Computed values

r2SCAN gives an In2Te(02-21) slab (#164) a WF of 3.79 eV.
r2SCAN predicts that Ga8BiAs7 (#216) has a V/N of 23.8 Å³/atom.
r2SCAN predicts that a Tb2ZrSe5(001) slab (#62) (remark: 4f levels left out) has an ionization potential (IP) of 5.96 eV.
HSEsol gives Rb2AgTaS4 (#70) an optical permittivity ε_opt of 3.73, a lowest zone-center optical phonon frequency of -13 cm^-1 and a maximum phonon frequency ω_max at Γ (with NAC) of 441 cm^-1.
r2SCAN gives Sc10Tl4O3 (#139) a shear modulus G of 54 GPa and a Young's modulus E of 136 GPa.
r2SCAN gives an ordered Mg0.4Cd0.6Se(001) slab (#119) a specific surface energy of 0.50 J m⁻².
Boltzmann equation in r²SCAN, with Hf's mass set to 96 gives HfMoSb4 (Cm) (temperature: 300, mass of: Hf, mass: 96.0) (remark: without scattering by electrons) a phonon thermal conductivity along the b axis at T = 300 K from r²SCAN Boltzmann transport calculations with the mass of one atomic species modified of 7.02 W/(m·K) and a phonon thermal conductivity in the c direction at 300 K from the BTE with r2SCAN force constants and one element assigned a different mass of 7.67 W/(m·K).
r2SCAN gives Sc5N4 (R-3m) a r2SCAN resistivity of a square wire of width 8 nm at 300 K, including any spin-orbit correction of 51.9 μΩ·cm, a τ_Drude (300 K, r2SCAN, SOC-corrected where applicable) of 21.7 fs, a Ziman resistivity ρ_e-ph at T = 77 K of 1.64 μΩ·cm, a r2SCAN plasma energy including any spin-orbit correction of 2.47 eV, a temperature coefficient of the phonon-limited resistivity at 300 K (r2SCAN, with any spin-orbit correction) of 0.480 % per K and a ratio of worst-direction to best-direction resistivity in r2SCAN, after any SOC correction of 5.38.
HSE06 predicts that CuRh(SO4)2 (#12) has a theoretical E_g of 2.09 eV.
HSEsol predicts that AsClF2 (#40) has an ε(0) of 2.9.
r²SCAN+rVV10, for the best-conducting or the mean polarisation gives CrB-type ZrAl (Cmcm) (remark: above a zero of ε1 at 2.81 eV that is too damped to count) a ħω_p of the lowest plasmon (most conductive polarisation or polarisation average) of 16.29 eV.
Meep, on r²SCAN with the gap of HSE06 predicts that SrPbTi2O6 (#123) has a zone efficiency of a planar lens at 633 nm of 60.5 %.
r²SCAN+U gives ZrWO4 (#141) an E_form of -2.87 eV atom⁻¹.
r2SCAN predicts that BaCu3O4 (#65) has a theoretical direct gap E_g^dir of 1.05 eV.
r2SCAN predicts that the (111) surface of Mo2B3 (Cmcm) has a specific surface energy of 1.86 J m⁻².
PBEsol gives a NbCrSi(20-21) slab (#189) (NSP calculation) a WF of 4.36 eV.
r2SCAN gives La4O4TeS2 (#38) an E_form of -3.07 eV atom⁻¹.
HSEsol predicts that Ag2TeO3 (P21/c) has a net magnetization of 0.00 μB/atom.
TASK gives cubic spinel Ge3N4 a theoretical E_g of 3.30 eV.
Boltzmann equation in the hybrid HSE06 gives HfAsTe (Immm) (temperature: 300) (remark: without scattering by electrons; metallic, and in good metals electrons carry most of the heat; the lattice part leaves out scattering by electrons, so may be too high) an average κ_L at 300 K (HSE06, BTE) of 14.27 W/(m·K), a lattice contribution to the thermal conductivity at 300 K, minimized over direction (Boltzmann equation, HSE06 hybrid functional) of 11.27 W/(m·K) and a κ_L,max/κ_L,min at 300 K (HSE06, BTE) of 1.44.
r²SCAN+rVV10 predicts that Y3NiSn3 (#44) has a crystal density of 6.44 g/cc, an energy above the lowest-energy combination of other phases of 98 meV atom⁻¹, a cohesive energy of the solid of 4.77 eV atom⁻¹ and a DOS(E_F) of 0.73 per eV per atom.
r2SCAN predicts that sillimanite (Al2SiO5) has a K_0 of 174 GPa. When it is measured, the bulk modulus is 164 GPa (sillimanite, with K' = 5.0).
vdW-DF-cx predicts that Pt2Bi3Sb (#4) has an E_form of -0.27 eV atom⁻¹.
r²SCAN+U predicts that LuCu6O8I (#225) has a largest atomic magnetic moment of 0.52 μB, a magnetization of 0.24 T, an abs(P(E_F)) of 100 % and an energy gain of the FM state over the most stable alternative spin configuration of 10 meV per magnetic atom.
r²SCAN+rVV10 gives a TlIn5S6(001) slab (#11) a specific surface energy of 0.40 J m⁻².
r2SCAN gives clinoenstatite (MgSiO3) a lattice contribution to the thermal conductivity at 300 K, maximized over direction (Boltzmann equation, r2SCAN functional) of 11.87 W/(m·K).
perturbation theory (r²SCAN) predicts that AgInTeSe (#24) has an ε_∞ (AMSET input) of 9.1.
r²SCAN0 gives Sr3Ga4O9 (Cmm2) a theoretical direct gap E_g^dir of 5.39 eV, a crystal density of 4.97 g/cc and an energy above the lowest-energy combination of other phases of 9 meV atom⁻¹.
r2SCAN predicts that G-phase MnAl12 has a largest atomic magnetic moment of 2.09 μB, a magnetization of 0.00 T, an abs(P(E_F)) of 0.00 % and an energy gain of the FM state over the most stable alternative spin configuration of -97 meV per magnetic atom.
HSE06+D3 gives SrBiSe2F (#31) a highest Γ-point phonon frequency without LO–TO splitting (HSE06) of 322 cm^-1, a fraction of the total IR intensity in the strongest line (HSE06) of 19 %, an IR intensity of the strongest mode (HSE06) of 547 km/mol per formula unit, a ΣI_IR/V (all modes, HSE06) of 24.36 km/mol per Å³ and a HSE06 frequency of the most intense IR mode of 41 cm^-1.
r2SCAN gives cubic pyrochlore Y2Ge2O7 a lattice contribution to the thermal conductivity at 300 K, maximized over direction (Boltzmann equation, r2SCAN functional) of 7.61 W/(m·K).
Boltzmann equation in r²SCAN+U, with Al's mass set to 55.9 gives La2FeAlO6 (R-3) (temperature: 300, mass of: Al, mass: 55.9) an average phonon linewidth-to-frequency ratio at 300 K from the r2SCAN+U Boltzmann transport equation with the mass of one element modified of 3.08 %, a relative coherence contribution to the lattice thermal conductivity at 300 K (BTE, r2SCAN+U, mass of one element modified) of 13.47 %, a τ_4ph⁻¹/τ_tot⁻¹ of heat-carrying modes (300 K, BTE, r²SCAN+U, modified mass for one element) of 16.6 % and a phonon mean free path at 50% cumulative lattice thermal conductivity at 300 K (BTE, r2SCAN+U, one element's mass changed) of 4.3 nm.